Calculated properties

β-ZrF4(-111), reaction Zr* + 4 F* + 3 H2(g) → Zr vacancy + ZrH3F(g) + 3 HF(g) at a top Zr atom (originally bonded to 6 F), 1.80 nm² cell by rev-vdW-DF2//r²SCAN+rVV10 (remark: r2SCAN+rVV10 missed its lab check on which materials etch) → overall reaction energy per atom removed 9.02 eV
fluorinated α-Al2O3(0001), with 10.2 F per nm², reaction Al* + 3 F* + Si(CH3)3(OCH3)(g) → Al vacancy + AlF2(OCH3)(g) + SiF(CH3)3(g) at a top Al atom (originally bonded to 3 F and 3 O), in a rebuilt form of the surface, 1.37 nm² cell by RPBE//r²SCAN+rVV10 (remark: r2SCAN+rVV10 missed its lab check on which materials etch; the surface has many rebuilt forms, and lower ones may exist) → overall reaction energy per atom removed 2.68 eV
bulk solid PbF₂ in Fm-3m, etch reaction PbF2(s) + 2 pyridine(g) → PbF2(py)2(g) (py = pyridine) by RPBE//r²SCAN+rVV10 (remark: only r2SCAN+rVV10 has a lab check's verdict) → overall reaction energy per atom removed 0.59 eV
SrF₂(111) slab, reaction Sr* + 2 F* + CH3COOH(g) → Sr vacancy + SrF(CH3COO)(g) + HF(g) at a top Sr atom (originally bonded to 7 F), A = 1.29 nm² per surface cell by RPBE//r²SCAN+rVV10 (remark: r2SCAN+rVV10 missed its lab check on which materials etch) → overall reaction energy per atom removed 4.81 eV
YF₃(010) with one added YF₃ unit, reaction Y* + 3 F* + Sn(acac)2(g) → YF2(acac)(g) + SnF(acac)(g) at the added Y atom (originally bonded to 6 F), A = 1.66 nm² per surface cell by HSE06-D3(BJ)//r²SCAN+rVV10 (remark: r2SCAN+rVV10 missed its lab check on which materials etch) → overall reaction energy per atom removed 2.24 eV
six-coordinated surface site of ScF₃(100), reaction Sc* + 3 F* + 2 CO(g) → Sc vacancy + ScF3(CO)2(g) at a top Sc atom (originally bonded to 6 F), A = 1.62 nm² per surface cell by r²SCAN+rVV10 (remark: not checked against measurements; includes a rearrangement of the surface; the vacancy's form may be peculiar to r2SCAN+rVV10) → overall reaction energy per atom removed 3.44 eV
ZrF₄ in the amorphous phase, reaction Zr* + 4 F* + 3 HBr(g) → Zr vacancy + ZrFBr3(g) + 3 HF(g) at a top Zr atom (originally bonded to 6 F), A = 1.39 nm² per surface cell by HSE06-D3(BJ)//r²SCAN+rVV10 (remark: r2SCAN+rVV10 missed its lab check on which materials etch; one site of one small amorphous model) → overall reaction energy per atom removed 3.07 eV
α-AlF₃(01-12) at its sixfold-coordinated site, reaction Al* + 3 F* + 2 THF(g) → Al vacancy + AlF3(THF)2(g) at a top Al atom (originally bonded to 6 F), A = 1.92 nm² per surface cell by r²SCAN+rVV10 (remark: not checked against measurements) → overall reaction energy per atom removed 3.13 eV
bulk solid CrF₃ in R-3c, etch reaction CrF3(s) + 3 HCl(g) → CrCl3(g) + 3 HF(g) by rev-vdW-DF2//r²SCAN+rVV10 (remark: only r2SCAN+rVV10 has a lab check's verdict) → overall reaction energy per atom removed 2.44 eV
LaF₃(0001) slab, reaction La* + 3 F* + 3 Htfac(g) → La vacancy + La(tfac)3(g) + 3 HF(g) (tfac = trifluoroacetylacetonate) at a top La atom (originally bonded to 9 F), A = 1.33 nm² per surface cell by rev-vdW-DF2//r²SCAN+rVV10 (remark: r2SCAN+rVV10 missed its lab check on which materials etch) → overall reaction energy per atom removed 4.68 eV
LaCl3(10-10), reaction La* + 3 Cl* + H(Me2amd)(g) → La vacancy + LaCl2(Me2amd)(g) + HCl(g) (Me2amd = N,N'-dimethylacetamidinate) at a top La atom (originally bonded to 8 Cl), 1.96 nm² cell by ωB97M-V//r²SCAN+rVV10 (remark: r2SCAN+rVV10 missed its lab check on which materials etch) → overall reaction energy per atom removed 5.55 eV
F-terminated bixbyite Y₂O₃(111) (3.1 F nm⁻²), reaction Y* + 3 F* + CH3OH(g) → Y vacancy + YF2(OCH3)(g) + HF(g) at a top Y atom (originally bonded to 3 O and 3 F), A = 1.94 nm² per surface cell by r²SCAN+rVV10 (remark: this method missed its lab check on which materials etch) → overall reaction energy per atom removed 9.30 eV
GaF₃(01-12) with one added GaF₃ unit, reaction Ga* + 3 F* + HBr(g) → GaF2Br(g) + HF(g) at the added Ga atom (originally bonded to 6 F), A = 2.01 nm² per surface cell by rev-vdW-DF2//r²SCAN+rVV10 (remark: r2SCAN+rVV10 missed its lab check on which materials etch) → overall reaction energy per atom removed 1.60 eV
ZrO₂(-111) (monoclinic, fluorinated surface, 18.0 F/nm²), reaction Zr* + 4 F* + PEt3(g) → Zr vacancy + ZrF4(PEt3)(g) at a top Zr atom (originally bonded to 6 F; already out on the surface, 6.4 Å from its lattice site), on a reconstructed surface, cell area 1.33 nm² by ωB97M-V//r²SCAN+rVV10 (remark: not checked against measurements; the surface has many rebuilt forms, and lower ones may exist; the surface is metastable, as it has a lower form) → overall reaction energy per atom removed 1.60 eV
bulk solid NiCl₂ in R-3m, etch reaction NiCl2(s) + Hacnac(g) → NiCl(acnac)(g) + HCl(g) (acnac = 4-iminopent-2-en-2-olate) by HSE06-D3(BJ)//r²SCAN+rVV10 (remark: only r2SCAN+rVV10 has a lab check's verdict; another spin state is close in energy) → overall reaction energy per atom removed 2.21 eV
fluorinated MgO(111), with 13.1 F per nm², reaction Mg* + 2 F* + SiCl4(g) → Mg vacancy + MgFCl(g) + SiFCl3(g) at a top Mg atom (originally bonded to 3 O and 3 F), A = 1.22 nm² per surface cell by r²SCAN+rVV10 (remark: this method missed its lab check on which materials etch) → overall reaction energy per atom removed 6.40 eV
ZnF₂(110) with one added ZnF₂ unit, reaction Zn* + 2 F* + Si(CH3)3(OCH3)(g) → ZnF(OCH3)(g) + SiF(CH3)3(g) at the added Zn atom (originally bonded to 5 F), A = 1.65 nm² per surface cell by rev-vdW-DF2//r²SCAN+rVV10 (remark: r2SCAN+rVV10 missed its lab check on which materials etch) → overall reaction energy per atom removed 1.61 eV
CuCl(110) slab, reaction Cu* + Cl* + 2 PEt3(g) → Cu vacancy + CuCl(PEt3)2(g) at a top Cu atom (originally bonded to 3 Cl), A = 1.60 nm² per surface cell by r²SCAN+rVV10 (remark: not checked against measurements; the whole slab distorted, so it may not be the real surface) → overall reaction energy per atom removed -0.74 eV
BaF2(111), reaction Ba* + 2 F* + 2 PMe3(g) → Ba vacancy + BaF2(PMe3)2(g) at a top Ba atom (originally bonded to 7 F), 1.48 nm² cell by ωB97M-V//r²SCAN+rVV10 (remark: not checked against measurements) → overall reaction energy per atom removed 5.00 eV
bulk solid MgF₂ in P42/mnm, etch reaction MgF2(s) + 2 HI(g) → MgI2(g) + 2 HF(g) by ωB97M-V//r²SCAN+rVV10 (remark: only r2SCAN+rVV10 has a lab check's verdict) → overall reaction energy per atom removed 3.63 eV
chlorinated monoclinic HfO2(-111), with 9.2 Cl per nm², reaction Hf* + 4 Cl* + 2 Hacnac(g) → Hf vacancy + HfCl2(acnac)2(g) + 2 HCl(g) (acnac = 4-iminopent-2-en-2-olate) at a top Hf atom (originally bonded to 4 O and 3 Cl), 1.31 nm² cell by rev-vdW-DF2//r²SCAN+rVV10 (remark: r2SCAN+rVV10 missed its lab check on which materials etch; includes the strain of a crowded layer; may include a rearrangement of the surface) → overall reaction energy per atom removed 0.25 eV
Ni(111) + adatom, reaction Ni* + 4 PF3(g) → Ni(PF3)4(g) at the added Ni atom (originally bonded to 3 Ni), A = 1.30 nm² per surface cell by rev-vdW-DF2//r²SCAN+rVV10 (remark: not checked against measurements) → overall reaction energy per atom removed -3.02 eV
five-coordinate site of FeF₃(01-12), reaction Fe* + 3 F* + HBr(g) → Fe vacancy + FeF2Br(g) + HF(g) at a top Fe atom (originally bonded to 5 F), A = 1.33 nm² per surface cell by r²SCAN+rVV10 (remark: this method missed its lab check on which materials etch) → overall reaction energy per atom removed 4.47 eV
CoCl2(10-14) with one added CoCl2 unit, reaction Co* + 2 Cl* + N2H4(g) → CoCl2(N2H4)(g) at the added Co atom (originally bonded to 4 Cl), 1.49 nm² cell by rev-vdW-DF2//r²SCAN+rVV10 (remark: not checked against measurements; its electronic state is in doubt) → overall reaction energy per atom removed 0.06 eV